DFT results

## beta-Si3N4 (0001) with 6.0 OH and 6.0 NH groups per nm², reaction O-H* + HfI4 → O-HfI3* + HI, surface cell area 1.50 nm²
HSE06-D3(BJ)//r²SCAN+rVV10 results
remark: not checked against measurements; the slab has a lower form
ΔE_rxn (separated reactants → adsorbed products): -1.08 eV
E(separated products) − E(separated reactants): -0.57 eV
by-product desorption energy: 0.52 eV

## H-terminated Si(111) with one H per top-layer Si atom, etch step (*Si)SiCl3 → *SiCl + SiCl2(g) (SiCl2 leaving; once the site has reacted with 2 HCl), 1.15 nm² supercell
RPBE//r²SCAN+rVV10 results
remark: not checked against measurements
reaction energy with the adsorbed products as the final state: 0.94 eV

## step c-[CH(SiH3)CHCHCHCH](ad) → c-[CH(SiH2)CHCHCHCH](ad) + H(ad) on the Si-terminated (011) facet of IrSi (b < a < c)
RPBE//rev-vdW-DF2 results
remark: not checked against measurements
ΔrE for separately adsorbed species: -1.01 eV

## the reaction CF* → C* + F* on Cu(111)
r²SCAN+rVV10//rev-vdW-DF2 results
remark: not checked against measurements
ΔrE for separately adsorbed species: 0.35 eV

## CH3CH2CH2(a) → CH3CH2CH(a) + H(a) on the Rh(111) facet
r²SCAN+rVV10//rev-vdW-DF2 results
remark: not checked against measurements; the slab's lower magnetic state isn't used
ΔrE for separately adsorbed species: -0.45 eV

## SiClN(CH3)2* → N(CH3)2* + SiCl* on Si-terminated C54-TiSi2(111)
optB88-vdW//rev-vdW-DF2 results
remark: not checked against measurements
ΔrE for separately adsorbed species: 0.24 eV

## hydroxylated (0001) surface of α-quartz SiO2 with 9.7 geminal Si-OH groups per nm², etch step (*O)SiCl3 + HCl(g) + H2O(g) → *OH + H2O(g) + SiCl4(g) (HCl breaking the last Si-O back bond, with H2O as the proton's relay; once the site has reacted with 1 HCl), cell area 1.44 nm²
HSE06-D3(BJ)//r²SCAN+rVV10 with a CCSD(T) cluster correction results
remark: not checked against measurements
net energy change from isolated reactants to isolated products: 0.17 eV
reaction energy ΔEr (free reactants to adsorbed products, desorption excluded): -0.39 eV
desorption energy E_des of both gas-phase products: 0.57 eV

## Br* + H2* → H* + HBr* on Mo(110)
rev-vdW-DF2 results
remark: not checked against measurements
ΔrE for separately adsorbed species: 1.55 eV